{"formula": "4H-SiC", "sg": "#186", "case": "Se incorporated on the C sublattice, 4H polytype, 0 charge state, C site with 4 Si neighbors at 1.88–1.90 Å", "xc": "r²SCAN", "remark": "such values missed their lab check", "initial-state C 1s ΔBE referenced to the defect-free host (1 atom, distance to defect center 3.0 Å, algebraic minimum over 2 nonequivalent sites at that distance) [eV]": -0.16, "carbon 1s initial-state chemical shift in binding energy, referenced to the perfect lattice and averaged over the 2 atoms in the higher-valued of 2 distinct sets lying 3.0 Å from the centre of the defect [eV]": -0.10, "initial-state C 1s core-level binding energy shift relative to the pristine crystal, averaged over 4 atoms at 3.1 Å from the defect center (lower value of 2 inequivalent site types at that distance) [eV]": 0.24, "initial-state C 1s core-level shift (CLS, binding-energy scale) from pristine bulk for one atom in the shell 3.1 Å from the defect center, higher in value of the shell's 2 site classes [eV]": 0.28, "initial-state C 1s core-level binding energy shift relative to the pristine crystal, averaged over 3 atoms at 3.2 Å from the defect center (lower value of 2 inequivalent site types at that distance) [eV]": 0.31, "initial-state C 1s core-level shift (CLS, binding-energy scale) from pristine bulk for one atom in the shell 3.2 Å from the defect center, higher in value of the shell's 2 site classes [eV]": 0.34}